Computed values

| Crystal | Case | Functional | Remark | Effective formation energy, measured from the perfectly stoichiometric bulk crystal at 300 °C [eV] |
|---|---|---|---|---|
| Ta vacancy on CuAl2-structured Ta2Si(211) with Si termination | ideal, unreconstructed surface | RPBE | not checked against measurements; another, rearranged cut of this plane is lower; this ideal face wouldn't be stable in equilibrium | 0.11 |